Computed values

| formula | space group | case | method | WF [eV] |
|---|---|---|---|---|
| TaNbSn(100) surface | I4mm | film thickness 5.3 Å | r2SCAN+SOC | 3.95 |